Computed values

The interstitial O-O pair in elemental ruthenium (P63/mmc) (96-site cell, pair separation 1.95 Å, 3 common host neighbours, 4 Ru neighbours for each O) was studied in r²SCAN (remark: not checked against measurements; the interaction reaches far, so further shells and periodic images may matter), where its binding energy (positive if they attract) equals -2.186 eV.

Within ωB97X-D3(BJ), gaseous MoHF⁻ (sextet, anion of: fluorohydridomolybdenum) is found to have a zero-point energy of 0.146 eV.

the elementary step MoO2Br2* + H* → MoO2Br* + HBr* on Mo(111) was studied in harmonic transition-state theory on rev-vdW-DF2 (remark: this method missed its lab check on barriers; probably too high; no saddle, and the path may rise further), where its log10 of the forward rate constant in s⁻¹ (200 °C, per site at unit coverages) equals -9.3, its log10 of the forward rate constant in s⁻¹ (300 °C, per site at unit coverages) equals -5.0, its log10 of the forward rate constant in s⁻¹ (400 °C, per site at unit coverages) equals -2.1 and its log10 of the backward rate constant in s⁻¹ (300 °C, per site at unit coverages) equals 11.0.

Within GGA-PBEsol, Ru vacancy in Ru2Al3 (I4/mmm) (remark: the same calculation in r2SCAN missed its lab check on diffusion in compounds; a lower path may exist; uses lower magnetic states in which it wasn't relaxed) is found to have a migration barrier (along c) of 6.53 eV and an activation energy of diffusion, formation plus migration (along c, stoichiometric crystal at 300 °C) of 8.55 eV.